formula  case  method  remark  intrinsic-atomic-orbital (IAO) charge of Zr (ground state) [e]
amorphous SiO2 with an orthorhombic Hf0.5Zr0.5O2(100) overlayer  Zr atom (bonded to 7 O at 2.03 to 2.37 Å; 6.3 Å into the orthorhombic Hf0.5Zr0.5O2 from the interface) in a stack  HSE  one small model of the interface; the alloy is an ordered stand-in  1.61